Calculated properties

N2O(ads) → NO(ads) + N(ads) on Me-amd-precovered (2.5 nm⁻²) Ir(111), 1.61 nm² cell, Me-amd: N,N'-dimethylacetamidinate; RPBE//rev-vdW-DF2 (remark: not checked against measurements); reaction energy (each species adsorbed separately): -1.28 eV
a-In–Ga–Zn–O with cation ratio In:Ga:Zn = 5:1:6, O atom (bonded to 1 In, 1 Ga and 2 Zn; to 1 In and 3 Zn without the defect; 3.34 Å from the defect) at an O vacancy (charge +2; the missing O was bonded to 4 Zn; nearest metals Zn at 2.0 Å, Zn at 2.1 Å, Zn at 2.1 Å, Zn at 2.3 Å and Ga at 3.3 Å); DFT (r2SCAN) (remark: not checked against measurements; a learned potential made the glass; without the cell's charged background, about 0.2 eV higher per unit of positive charge; with the core hole its sign may differ); initial-state O 1s binding-energy shift (relative to its element's mean in the defect-free film): -0.24 eV; initial-state O 1s binding-energy shift (relative to the same atom without the defect): 0.38 eV
Ga2O3 with an amorphous structure, Ga atom (bonded to 4 O; 4.00 Å from the defect) at interstitial H (charge +1; as a hydroxyl; nearest metals Ga at 2.4 Å, Ga at 2.5 Å, Ga at 3.0 Å, Ga at 3.1 Å and Ga at 3.2 Å); LAK on r²SCAN geometries (remark: such values missed their lab check; a learned potential made the glass); quadrupole coupling C_Q of ⁷¹Ga: 17.8 MHz
SiIOC(CH3)(CHC(CH3)(O))(ads) → acac(ads) + SiI(ads) on NiSi(010) with Ni/Si termination (axes b < a < c), acac: acetylacetonate; optB88-vdW//rev-vdW-DF2 (remark: not checked against measurements); reaction energy (each species adsorbed separately): -0.29 eV
amorphous Ga-Zn oxide (Ga:Zn = 1:5), O atom (bonded to 1 Ga and 3 Zn; 3.19 Å from the defect) at interstitial H (charge -1; as a hydroxyl; nearest metals Zn at 2.4 Å, Zn at 2.4 Å, Zn at 2.5 Å, Ga at 2.6 Å and Zn at 2.8 Å); DFT (r2SCAN) (remark: such values missed their lab check; a learned potential made the glass; metals trap two of the electrons, and in HSE06 such forms are almost never as stable as charge +1; the sign means little, as η is near 1); quadrupole coupling C_Q of ¹⁷O: 2.84 MHz; field-gradient asymmetry η: 0.91
(001)-oriented anatase TiO2 after surface hydroxylation (4.7 × 10¹⁴ terminal OH groups/cm²), C atom (bonded to 2 H, C and P) of intact adsorbed BuPO3H2, coverage 0.78 per nm²; PBEsol ΔSCF on r²SCAN+rVV10 geometries (remark: not checked against measurements; the real surface's full reconstruction is left out); core-level C 1s binding-energy shift (relative to C bonded to 2 H, C and P in gaseous BuPO3H2): -0.24 eV
Sb adatom on free-standing monolayer GaSe; r²SCAN+rVV10 (remark: such values missed their lab check); transition level above valence band (+2/+1): -0.80 eV; transition level below conduction band (+2/+1): 3.39 eV; transition level relative to the vacuum level (+2/+1): -6.88 eV; transition level above valence band (+1/0): 0.90 eV; transition level below conduction band (+1/0): 1.69 eV; transition level relative to the vacuum level (+1/0): -5.18 eV
dangling bond of O3≡Si• type near the Si(001)/SiO2 interface, 3.1 Å into the amorphous SiO2 from interface 1, total charge 0, reaction: Si• + HCl → Si-Cl + H; r²SCAN+rVV10 (remark: one path at one site in one model; not checked against measurements); forward barrier: 0.46 eV; reverse barrier: 0.75 eV; reaction energy (final less initial state): -0.29 eV
aqueous Si-Br hydrolysis on post-halogen-etch Si (Si(SiH3)3-Br cluster) with H3O⁺ as the acid, 1 further explicit water, etchant at 1 mol/L, associative path; ωB97M-V/SMD//B3LYP-D4 (remark: this method missed its lab check; with so few waters the separated reactants lie too high, so the etchant seems too reactive); Gibbs energy of the reactant complex relative to the separated reactants (25 °C): 39.3 kJ/mol; Gibbs energy of the intermediate relative to the separated reactants (adduct, 25 °C): 76.6 kJ/mol; Gibbs energy of the product complex relative to the separated reactants (25 °C): 84.8 kJ/mol
NH2/H-diamond(111) adsorption system (one H per top C atom), coverage 1.14 per nm², intact; r²SCAN+rVV10 (remark: not checked against measurements; at best metastable, as a reacted form is lower in r2SCAN+rVV10); adsorption energy (negative if bound): -0.19 eV
the gas-phase dissociative ionization e⁻ + AlMe2(OtBu) → AlMe(OtBu) + CH3⁺ + 2 e⁻; CCSD(T)//ωB97X-D3(BJ) (remark: not checked against measurements); thermochemical threshold energy at 0 K: 13.34 eV
polar orthorhombic HfO2 (space group 29) with a cation-site Ti fraction of 6.25%, (001) film at +1% biaxial strain, one quasi-random Hf30Ti2O64 cell, uniform polarization reversal with the polar and spacer layers swapping roles; DFT (r2SCAN) (remark: the same calculation in r2SCAN+rVV10 missed its lab check; real films switch at far lower fields); intrinsic coercive field from the path's steepest slope (forward): 27.1 MV/cm; intrinsic coercive field from the path's steepest slope (backward): 26.1 MV/cm
CH2CHCH2* dissociating to CH2CHCH* + H* on Al/Cu-terminated θ-CuAl2(101); r²SCAN+rVV10//rev-vdW-DF2 (remark: not checked against measurements; the surface itself rearranges); reaction energy (each species adsorbed separately): 0.15 eV
dimerized (100) surface of Si0.5Ge0.5 with (2×1) periodicity and one chlorine atom adsorbed on each dimer atom, Si atom (in SiH3; bonded to 3 H, and to Ge of the surface) of reacted Si2H6 (split into ClH3Si (with Cl from the slab, with no bond to the surface) and SiH3 (on Ge)), coverage 0.82 per nm²; HSE06 ΔSCF on r²SCAN+rVV10 geometries (remark: its lab check passed, but had no case like this; one random arrangement of the alloy; other products may be lower); core-level Si 2p3/2 binding energy (from the vacuum level of the adsorbate-free surface, calibrated to one measured line): 105.58 eV; core-level Si 2p3/2 binding-energy shift (relative to the substrate's own line): 0.15 eV
SiBr3F + HF → SiBr2F2 + HBr (gas-phase protonolysis); ωB97X-D3(BJ); Si-F distance (new bond in the first product): 1.58 Å; Si-F Mayer bond order (new bond in the first product): 1.19; Hirshfeld charge on the Si in the first product: 0.45 e; H-Br distance (new bond in the second product): 1.42 Å; H-Br Mayer bond order (new bond in the second product): 0.99
polar orthorhombic (Pca21) HfO2 with Ce on 12.5% of the cation sites, (001) film at 0% biaxial strain, one quasi-random Hf28Ce4O64 cell, uniform polarization reversal with the polar and spacer layers swapping roles; HSE06 on r²SCAN+rVV10 geometries (remark: not checked against measurements); switching barrier: 58.3 meV per formula unit
bixbyite diindium trioxide (Ia-3, #206), interstitial O next to a Si dopant on an In site, charge -1, C1 symmetry, local vibrational mode: the 4th highest of 6 found about its light atoms, mainly a stretch of O-Si; DFT (r2SCAN) (remark: further local modes may be missing); share of the mode's kinetic energy (on an O 1.66 Å from the defect's Si): 0.56; share of the mode's kinetic energy (on an O 1.64 Å from the defect's Si): 0.17; share of the mode's kinetic energy (on the defect's Si): 0.15; share of the mode's kinetic energy (on an O 1.65 Å from the defect's Si): 0.07
beta-Si3N4 (P63/m), Pb on Si's site, neutral, 1e20 defects/cm³, averaged over directions; PBEsol (partly with r²SCAN force constants) + T-matrix and Boltzmann transport (remark: the same calculation in r2SCAN missed its lab check; this method makes the pure crystal's conductivity far too high); lattice thermal conductivity at 300 K (with only the defect's mass change): 56.0 W/(m K); lattice thermal conductivity at 300 K (with only the defect's force-constant change): 81.3 W/(m K)
a-InGaZnO4 model prepared by cooling at 270 K/ps, O atom (neighbours Ga at 1.83 Å (which has 4 O), Ga at 1.84 Å (4 O), In at 2.17 Å (5 O)), defect-free, quenched sample 6, 1 eV broadening, energy scale calibrated to ZnO's measured peak; LAK with a full core hole on r²SCAN geometries (remark: not checked against measurements; a learned potential made the glass); peak cross-section of the O K-edge absorption (1st of 2 peaks): 0.96 Mb; peak cross-section of the O K-edge absorption (2nd of 2 peaks): 1.01 Mb
W/a-Al2O3/W junction with (110)-oriented electrodes, W atom (bonded to 2 O at 2.18 to 2.45 Å and 8 W at 2.72 to 3.19 Å; in the electrode's outer plane) in a stack; r²SCAN ΔSCF (remark: atoms' shifts narrowly missed their lab check; one small model of the interface; the stack has a lower, rebuilt form); core-level W 4f7/2 binding energy (from the Fermi level, calibrated to one measured line): 31.35 eV; core-level W 4f binding-energy shift (relative to the mean line inside the electrode): 0.25 eV
a single Sb adatom at a B step (with a triangular microfacet) of Ag(111); r²SCAN+rVV10 (remark: this method missed its lab check on barriers); hopping barrier on the upper terrace: 0.038 eV; hopping barrier along the step's foot: 0.419 eV; barrier for descending the step by a hop, from its upper edge: 0.677 eV; Ehrlich-Schwoebel barrier by a hop (descent saddle less terrace saddle): 0.639 eV; barrier for descending the step by exchange, from its upper edge: 0.081 eV; Ehrlich-Schwoebel barrier by exchange (descent saddle less terrace saddle): 0.043 eV
gas-phase protolysis Ru(acac)3 + HCl → Ru(acac)2Cl + Hacac, Hacac: acetylacetone (enol), acac: acetylacetonate; transition-state theory with Eckart tunneling on ωB97M-V//ωB97X-D3(BJ) (remark: this method missed its lab check on rates); log10 of the rate constant in cm³ molecule⁻¹ s⁻¹ (100 °C, high-pressure limit): -24.7; log10 of the rate constant in cm³ molecule⁻¹ s⁻¹ (200 °C, high-pressure limit): -22.4; log10 of the rate constant in cm³ molecule⁻¹ s⁻¹ (300 °C, high-pressure limit): -20.9; log10 of the rate constant in cm³ molecule⁻¹ s⁻¹ (400 °C, high-pressure limit): -19.8
amorphous In-Ga-Zn oxide (In:Ga:Zn = 1:1:2), O atom (bonded to 4 Zn; 3.33 Å from the defect) at interstitial H (charge -1; as a hydroxyl; nearest metals Zn at 2.4 Å, Zn at 2.5 Å, Zn at 2.5 Å, Ga at 2.5 Å and Zn at 2.9 Å); DFT (r2SCAN) (remark: such values missed their lab check; a learned potential made the glass; it may ionize in a larger cell; metals trap two of the electrons, and in HSE06 such forms are almost never as stable as charge +1); quadrupole coupling C_Q of ¹⁷O: 1.63 MHz; field-gradient asymmetry η: 0.78
layered hexagonal (held flat) Al0.67Sc0.33N with Mg on 2.08% of the cation sites and Si on 2.08% of the cation sites, stress-free, one quasi-random Al30Sc16SiMgN48 cell; DFT-LDA (remark: not checked against measurements); energy relative to the wurtzite phase: 30.4 meV per formula unit
cubic ordered In0.25Al0.75As (P-43m, #215), Ir dopant on an Al site, an ordered alloy, with the pure elements as reservoirs; hybrid DFT (HSE06) (remark: a hybrid suits this metal reservoir poorly; not checked against measurements); formation energy with Fermi level in mid gap: 2.73 eV; most stable charge with Fermi level in mid gap: 0.00 e; formation energy with Fermi level at valence band top (charge +2): 1.96 eV; formation energy with Fermi level at valence band top (charge +1): 2.08 eV; formation energy with Fermi level at valence band top (charge 0): 2.73 eV; formation energy with Fermi level at valence band top (charge -1): 4.15 eV
perovskite CaTiO3:La,Sc (4 La_Ca + 4 Sc_Ti per 8 f.u.), one quasi-random cell, stress-free, space group P1, pseudocubic axes a ≤ b ≤ c; DFT (PBEsol) (remark: not checked against measurements; the perovskite cell's tilts and polarity may come from its cation order; includes local shifts around the defects); mean polar displacement of Ti along a: 0.037 Å; mean polar displacement of Ti along b: 0.055 Å; mean polar displacement of Ti along c: 0.024 Å
reaction TiI4(g) + 4 SiH3Cl(g) → TiSi2(s) + 2 SiCl2(g) + 6 H2(g) + 2 I2(g); r²SCAN+rVV10//rev-vdW-DF2 (remark: this method missed its lab check, putting depositions too far uphill); electronic reaction energy: 6.26 eV; reaction free energy with each gas at 1 bar (200 °C): 3.25 eV; reaction free energy with each gas at 1 bar (300 °C): 2.69 eV; reaction free energy with each gas at 1 bar (400 °C): 2.13 eV
quartz (silicon(IV) oxide) (P3221, #154), C dopant on an O site next to an As dopant on a Si site, net spin 0 μB at charge -1 and 1 μB at charge -2, in a metastable form at charge -1; DD-r²SCAN (remark: it has rearranged away from the named sites; one charge is never the lowest (negative U); the pair isn't bound at some charges); mass-weighted displacement ΔQ between the charge states (-1/-2): 5.49 amu^½ Å; largest displacement of an atom between the charge states (-1/-2): 0.47 Å
gaseous Cu4Ni2(dmae)4(acac)2(OH)2Cl4, from the crystal with space group P21/c, 2 formula units per primitive cell; rev-vdW-DF2; mean bridged Cu-Cu distance: 2.901 Å
cubic copper (Cu) (Fm-3m, #225), (100) cleavage with Si replacing Cu atoms at the fracture plane, 3.92 Si per nm² or 1 per 4 primitive cells of the plane, neutral cell, cut between atomic planes 1.79 Å apart; PBEsol on rescaled r²SCAN geometries (remark: not checked against measurements); change in the rigid work of separation per Si atom (from the pure crystal's): -0.21 eV; peak traction (in rigid separation, estimated at r2SCAN's peak opening): 24.2 GPa; relative change in the peak traction (from the pure crystal's, estimated at r2SCAN's peak opening): -2.8 %
the aqueous oxidation of the Si-Ge bond of Si(OH)3-GeH3 (a cluster model of SiGe) by H2O2 with F⁻, 3 further explicit waters, etchant at 1 mol/L, its parts already together, multistep oxidation; ωB97M-V/SMD//B3LYP-D4 (remark: this method missed its lab check; ωB97M-V's barriers for Ge and SiGe are far above those from measured etch rates); Gibbs energy barrier at 25 °C (largest rise from the reactants or any minimum reached first): 49.2 kJ/mol; log10 of the Eyring rate per bond in s⁻¹ (25 °C, 1 mol/L of preassociated etchant): 4.2
H3PO4-mediated hydrolytic cleavage of the Si–H bond of SiH3-H in water, 3 further explicit waters, etchant at 1 mol/L, direct path with no adduct; ωB97M-V/SMD//B3LYP-D4 (remark: this method missed its lab check); Gibbs energy of the reactant complex relative to the separated reactants (25 °C): 27.2 kJ/mol; Gibbs energy of the transition state relative to the separated reactants (Si-O forms, Si-H breaks and 4 H transfers, 25 °C): 130.3 kJ/mol; Gibbs energy of the product complex relative to the separated reactants (25 °C): -32.0 kJ/mol